With perturbation theory (r²SCAN), we obtain for BaZn₂As₂ (P-3m1) (temperature: 600, bands: hse06, carriers: electrons, doping: 19) an ε_∞ used in AMSET of 11.8.
Calculations on RbRaYWO6 (F-43m) (temperature: 900, bands: hse06, carriers: electrons, doping: 19) with perturbation theory (r²SCAN) yield an ε_∞ used in AMSET of 4.4.
Calculations on Sr₂CuBi (Fm-3m) (temperature: 300, bands: hse06, carriers: electrons, doping: 19) with perturbation theory (r²SCAN) yield an ε_∞ used in AMSET of 31.7.
With perturbation theory (r²SCAN), we obtain for Ag₂BeGeTe₄ (I-4) (temperature: 900, bands: hse06, carriers: holes, doping: 19) an ε_∞ used in AMSET of 11.3.
With perturbation theory (r²SCAN), we obtain for NaGe₃P₃ (Pmc2₁) (temperature: 300, bands: hse06, carriers: holes, doping: 19) an ε_∞ used in AMSET of 8.6.
With perturbation theory (r²SCAN), we obtain for Li₃ScTi₄Co₂Ni₃Ge₅ (C2) (temperature: 600, bands: hse06, carriers: holes, doping: 21) an ε_∞ used in AMSET of 20.2.
With perturbation theory (r²SCAN), we obtain for InS (P63/mmc) (temperature: 900, bands: hse06, carriers: holes, doping: 19) an ε_∞ used in AMSET of 5.8.
With perturbation theory (r²SCAN), we obtain for TlRh₅S₈ (C2/m) (temperature: 600, bands: hse06, carriers: holes, doping: 19) an ε_∞ used in AMSET of 18.2.
With perturbation theory (r²SCAN), we obtain for Cu₂HgTiTe₄ (P-42m) (temperature: 600, bands: hse06, carriers: holes, doping: 19) an ε_∞ used in AMSET of 9.2.
Calculations on Ca₃Al₂As₄ (C2/c) with perturbation theory (r²SCAN) yield an ε_∞ used in AMSET of 8.4.
With perturbation theory (r²SCAN), we obtain for BiSbTe3 (P21/m) (temperature: 600, bands: hse06, carriers: holes, doping: 19) an ε_∞ used in AMSET of 28.7.
With perturbation theory (r²SCAN), we obtain for BaMgHgSb2 (Pnma) (temperature: 600, bands: hse06, carriers: electrons, doping: 19) an ε_∞ used in AMSET of 14.4.
With perturbation theory (r²SCAN), we obtain for Cu3TaTe4 (Fmm2) an ε_∞ used in AMSET of 9.5.
With perturbation theory (r²SCAN), we obtain for ZnAl₂SnAs₄ (I-4) (temperature: 300, bands: hse06, carriers: electrons, doping: 19) an ε_∞ used in AMSET of 10.2.
With perturbation theory (r²SCAN), we obtain for silicon dicarbide (R-3m) (temperature: 900, bands: hse06, carriers: holes, doping: 19) an ε_∞ used in AMSET of 7.3.
Calculations on AgAu2NbTe4 (P-42m) (temperature: 900, bands: hse06, carriers: electrons, doping: 19) with perturbation theory (r²SCAN) yield an ε_∞ used in AMSET of 9.1.
Calculations on Ag₂CdGeTe₄ (I-4) (temperature: 900, bands: hse06, carriers: holes, doping: 19) with perturbation theory (r²SCAN) yield an ε_∞ used in AMSET of 11.8.
Calculations on LiHfPdIn (F-43m) (temperature: 600, bands: hse06, carriers: holes, doping: 19) with perturbation theory (r²SCAN) yield an ε_∞ used in AMSET of 19.4.
Calculations on silicon telluride (C2/m) (temperature: 900, bands: hse06, carriers: electrons, doping: 19) with perturbation theory (r²SCAN) yield an ε_∞ used in AMSET of 6.3.
With perturbation theory (r²SCAN), we obtain for TlCu3S2 (Pbcn) an ε_∞ used in AMSET of 13.1.
With perturbation theory (r²SCAN), we obtain for Y₂Sc₂Te₂Se₃S₂ (P-1) (temperature: 600, bands: hse06, carriers: holes, doping: 19) an ε_∞ used in AMSET of 31.3.
With perturbation theory (r²SCAN), we obtain for CsNaGa₂Sb₈ (Pmn2₁) (temperature: 600, bands: hse06, carriers: electrons, doping: 19) an ε_∞ used in AMSET of 12.1.
With perturbation theory (r²SCAN), we obtain for sulvanite-type copper vanadium telluride (P-43m) (temperature: 600, bands: hse06, carriers: electrons, doping: 19) an ε_∞ used in AMSET of 10.7.
With perturbation theory (r²SCAN), we obtain for TlCuHfS₃ (P2₁/m) (temperature: 900, bands: hse06, carriers: electrons, doping: 19) an ε_∞ used in AMSET of 7.8.